{"formula": "nitrogen vacancy near the Si₃N₄/GaN(11̄00) interface", "case": "a-Si₃N₄ side, 3.5 Å from interface 2, site with 3 Si nearest neighbors", "xc": "r2SCAN", "remark": "one site in one model; shallow levels aren't counted", "stable charge state for E_F from E_V to E_C in GaN [e]": 1}
{"formula": "near-interface V_O–F defect in the Al₂O₃/GaN(0001) stack", "case": "1.1 Å from the N-face GaN (0001̄) interface (interface 2) into the amorphous Al₂O₃", "xc": "HSE06", "remark": "one site in one model; shallow levels aren't counted", "stable charge state for E_F from E_V to E_C in GaN [e]": 1}
{"formula": "a Ga dangling bond (backed by three N) with Mg in place of the Ga near the interface of SiO2 on the polar faces of GaN", "case": "0.6 Å into the GaN from interface 1, the Ga face, (0001), of GaN against SiO2", "xc": "HSE06", "remark": "one site in one model; shallow levels aren't counted", "stable charge state for E_F from E_V to E_C in GaN [e]": 0.00}